{"compound": "Cl_O in a-InGaZnO4 (cooling rate 3 K/ps)", "system": "charge -1, as a chloride ion, with two electrons trapped near it, with Cl bonded to In at 2.51 Å, Zn at 2.52 Å", "method": "r²SCAN", "remark": "a learned potential made the glass; in a larger cell the conduction band may take its electrons", "maximum harmonic wavenumber ν̃_max of the defect atoms, host held fixed [cm^-1]": 282, "net Bader charge of that chlorine atom [e]": -0.67}